Nb2Ni2Pt (P4/mbm); r²SCAN; real part ε_1 of the complex permittivity for 633 nm light: 12; ε″(633 nm): 22
CaIr2GaSi (P4/nmm); r²SCAN; real part ε_1 of the complex permittivity for 633 nm light: 0.17; ε″(633 nm): 21
La2ScIr4Si3 (P-4m2); r²SCAN; real part ε_1 of the complex permittivity for 633 nm light: 8.9; ε″(633 nm): 12
YPt6Ge (P4/mmm); r²SCAN; real part ε_1 of the complex permittivity for 633 nm light: 7.7; ε″(633 nm): 27
Ti2RuPd (P4/mmm); r²SCAN; real part ε_1 of the complex permittivity for 633 nm light: 11; ε″(633 nm): 17
Sr2RhGa7 (P-4m2); r²SCAN; real part ε_1 of the complex permittivity for 633 nm light: -0.10; ε″(633 nm): 27
CaNi4B4 (P42/n); r²SCAN; real part ε_1 of the complex permittivity for 633 nm light: -0.84; ε″(633 nm): 14
MgAuP (P3m1); r²SCAN; real part ε_1 of the complex permittivity for 633 nm light: 6.4; ε″(633 nm): 4.5
LaMg3In4 (P4/mmm); r²SCAN; real part ε_1 of the complex permittivity for 633 nm light: -20; ε″(633 nm): 21
ScZr2Al6 (P6/mmm); r²SCAN; real part ε_1 of the complex permittivity for 633 nm light: 3.8; ε″(633 nm): 18
YRh2Zn (Fm-3m); r²SCAN; real part ε_1 of the complex permittivity for 633 nm light: 0.23; ε″(633 nm): 13
Ca2NiZn (R3m); r2SCAN+rVV10; real part ε_1 of the complex permittivity for 633 nm light: -8.4; ε″(633 nm): 10